{"compound": "Hf3 Se1 (010)", "space_group": "Cmcm, #63", "system": "10.2 Å film", "method": "DFT-PBEsol", "DOS within ~0.2 eV of EF [states/eV per atom]": 1.117}
{"compound": "Mg2 Pd3 Zn1 (110)", "space_group": "P4/mmm, #123", "system": "4.2 Å film", "method": "DFT-r2SCAN", "DOS within ~0.2 eV of EF [states/eV per atom]": 0.359}
{"compound": "Al1 Ga2 Ta1 (100)", "space_group": "I4/mmm, #139", "system": "11.4 Å film", "method": "DFT-r2SCAN", "DOS within ~0.2 eV of EF [states/eV per atom]": 0.364}
{"compound": "Au3 Ni4 (101)", "space_group": "I4/mmm, #139", "system": "8.2 Å film", "method": "DFT-PBEsol", "DOS within ~0.2 eV of EF [states/eV per atom]": 1.395, "spin polarisation near the Fermi level [%]": -71.67, "largest atomic spin magnetic moment [μ_B]": 0.710}
{"compound": "Ti3MoCo2", "system": "(101) film, about 9 Å thick ({310} on the underlying cubic axes)", "method": "DFT-r2SCAN", "DOS within ~0.2 eV of EF [states/eV per atom]": 1.023}
{"compound": "Ca1 Mg4 Pd2 (001)", "space_group": "P4₂/mnm, #136", "system": "8.8 Å film", "method": "DFT-r2SCAN", "remark": "doubtful", "DOS within ~0.2 eV of EF [states/eV per atom]": 0.548}
{"compound": "TiTaMo2", "space_group": "P4mm", "system": "(110) surface, 11.1 Å film", "method": "DFT-r2SCAN", "DOS within ~0.2 eV of EF [states/eV per atom]": 0.925}
{"compound": "Al1 Mn1 V4 (110)", "space_group": "P4/mmm, #123", "system": "8.4 Å film", "method": "DFT-r2SCAN", "DOS within ~0.2 eV of EF [states/eV per atom]": 0.997}
{"compound": "Al2 As2 Ga1 P1 (001)", "space_group": "Immm, #71", "system": "22.7 Å film", "method": "DFT-HSE06", "DOS within ~0.2 eV of EF [states/eV per atom]": 0.223}
{"compound": "Ba1 Pt2 Y1 (110)", "space_group": "P4/mmm, #123", "system": "7.5 Å film", "method": "MS-PBEl", "remark": "doubtful", "DOS within ~0.2 eV of EF [states/eV per atom]": 0.541}
{"compound": "Zr8Si", "space_group": "I4/mmm", "system": "(001) surface, 8.4 Å film", "method": "DFT-r2SCAN", "DOS within ~0.2 eV of EF [states/eV per atom]": 1.302}
{"compound": "CaAg2Zn2", "space_group": "I4/mmm", "system": "(100) surface, 4.1 Å film", "method": "DFT-PBEsol", "remark": "doubtful", "DOS within ~0.2 eV of EF [states/eV per atom]": 0.411}